Simulation summary

r2SCAN+rVV10 predicts that CsTiF$_{5}$ (Pnma, No. 62) has a volume of 17.1 Å^3/atom.